Calculated properties

1. amorphous-phase Ga2O3, O atom (bonded to 2 Ga at 1.79 to 1.83 Å), defect-free, quenched sample 5: r2SCAN with semicore states (remark: such values missed their lab check; a learned potential made the glass) quadrupole coupling C_Q of ¹⁷O 5.51 MHz
2. P-3m1 HfS2 doped with 6.2×10^20 cm^-3 N on S sites (2.08% substitution), bulk layered crystal, periodic array of neutral dopants, at the undoped r2SCAN+rVV10 lattice, no spin-orbit coupling: r2SCAN on r2SCAN+rVV10 geometries (remark: not checked against measurements) shift on doping of the lowest level into which the conduction band edge splits -0.041 eV, spectral weight of the lowest level into which the conduction band edge splits 65 %, shift on doping of the second-lowest level into which the conduction band edge splits 0.325 eV, spectral weight of the second-lowest level into which the conduction band edge splits 20 %, shift on doping of the third-lowest level into which the conduction band edge splits 0.528 eV, spectral weight of the third-lowest level into which the conduction band edge splits 11 %
3. CHCHCCHCH* → CHCHCCHC* + H* on the Al-terminated NiAl(100) surface: rev-vdW-DF2 C-H distance in the transition state (breaking bond) 1.65 Å, magnitude of the transition state's imaginary frequency (rigid slab) 927 cm-1, net Bader charge on the adsorbate in the transition state -3.85 e, zero-point correction to the forward barrier -0.16 eV
4. OH on Se's site in free-standing monolayer SnSe (puckered): rev-vdW-DF2 most stable charge with Fermi level in mid gap 1 e
5. transition state for the gas-phase protolysis reaction SiI(OCH3)3 + HI → SiI2(OCH3)2 + CH3OH, singlet path: ωB97X-D3(BJ) magnitude of the imaginary frequency 50 cm-1, total Hirshfeld charge on the first reactant's atoms 0.14 e
6. amorphous HfO2 with a surface OH density of 6.7 nm⁻², surface Hf atom (bonded to 6 O, and to N of the adsorbate; 3.2 Å below the adsorbate-free surface's top heavy atom) beside intact adsorbed MeNH2, coverage 0.84 per nm²: r2SCAN+rVV10 (remark: one small patch, and a learned potential made the glass) shortest bond length Hf-O 2.02 Å, longest bond length Hf-O 2.26 Å, bond length Hf-N (to the adsorbate) 2.42 Å
7. amorphous SiO2 with 4.1 OH per nm², band of the rock of CH3 bonded to N (mixed with the rock of CH3 bonded to C; rock of CH2 bonded to C and N; the lower in wavenumber of 2 such; 4 modes per cell) at the reacting site before the step (O)2Hf(NEtMe)2* + H2O → (O)2Hf(NEtMe)(OH)* + HNEtMe (earlier: Hf(NEtMe)4 binds at O-H and loses NEtMe as HNEtMe, then the grafted group loses NEtMe as HNEtMe to another O-H), 1.5 nm² cell: r2SCAN+rVV10 (remark: not checked against measurements; one small patch, and a learned potential made the glass) infrared intensity (per cell, field normal to the surface) 8.4 km/mol
8. hydroxylated (0001) slab of wurtzite ZnO (bridging OH: 5.6 nm⁻²), surface O atom (bonded to H and Zn; accepting 2 H bonds from O; 0.6 Å above the adsorbate-free surface's top heavy atom) beside intact adsorbed H2O, coverage 0.92 per nm²: PBEsol ΔSCF on r2SCAN+rVV10 geometries (remark: the slab has an unscreened polarization field; the slab's own field lowers the top's lines by roughly 0.2 eV against the substrate's; a bond of the surface opens) core-level O 1s binding energy (from the vacuum level of the adsorbate-free surface, calibrated to one measured line) 534.33 eV, core-level O 1s binding-energy shift (relative to the substrate's own line) 0.81 eV
9. reaction Hf(MeCp)2* → Hf(cyclo[C(CH2)CHCHCHCH])(MeCp)* + H* on Hf/N-terminated HfN(100): optB88-vdW//rev-vdW-DF2 (remark: this method puts whole depositions too far uphill; an adsorbate's ring lies on the surface, and has nearly left its metal) reaction energy (each species adsorbed separately) -1.04 eV
10. atomistic model 2 of the all-amorphous SiO2-on-InGaZnO4 stack, O atom (bonded to 1 Si at 1.61 Å, 1 Zn at 1.97 Å and 1 In at 2.37 Å; 5.7 Å from the defect's centre; 0.1 Å into the amorphous SiO2 from the interface) at an O vacancy with added H (charge +1; 1.0 Å into the amorphous InGaZnO4 from the interface) in a stack: PBEsol ΔSCF on HSE06 geometries (remark: atoms' shifts narrowly missed their lab check; one small model of the interface; includes a wider rearrangement of the stack) core-level O 1s binding-energy shift (relative to the same atom without the defect) 0.13 eV, initial-state part of the O 1s shift (relative to the same atom without the defect) 0.17 eV, final-state (screening) part of the O 1s shift (relative to the same atom without the defect) -0.04 eV
11. one N atom on a suspended h-BN monolayer with a six-atom vacancy formed by removing one ring, where it lands: RPBE-D3(0) on r2SCAN+rVV10 geometries net spin moment 1 μB
12. C dangling bond (backed by three Si) with added SH near the interface of Al2O3 on 4H-SiC(0001), 1.1 Å into the 4H-SiC from interface 2, the C face, (000-1), of 4H-SiC against Al2O3: HISS (remark: one site in one model; the site was built around H, so may be tight; a lower structure may be missing; the passivant also bonds to other atoms; a nearby site is lower; a lower state of another sort isn't counted; its depth differs with its charge; not checked against measurements) passivation reaction energy (negative if exothermic) exchanging atoms with orthorhombic S8 and H2 molecules (Fermi level at mid-gap of 4H-SiC) 1.64 eV, passivation reaction energy (negative if exothermic) from H2S, releasing 1/2 H2 (Fermi level at mid-gap of 4H-SiC) 2.14 eV